DFT results

[HSE06] Nb3TaC2P2 (P3m1): average DOS within approximately ±0.2 eV of the Fermi level = 0.276 states/eV per atom
[PBEsol] ZnPtSr (P63/mmc): G_VRH = 27.17 GPa, E_Hill = 71.70 GPa, c11 = 129.2 GPa, c12 = 81.97 GPa, c13 = 41.07 GPa, c33 = 67.49 GPa
[PBEsol] SnGeSi (C2/m): calculated VBM–CBM gap = 0.00 eV
[r²SCAN] GeSi2 (Imma), at 2 GPa: cell length a = 3.869 Å, unit cell dimension b = 11.61 Å, unit cell dimension c = 5.470 Å, theoretical density = 3.483 g/cm³, mean nearest-neighbour distance = 2.353 Å, distance from germanium to the closest atom in its first coordination shell = 2.384 Å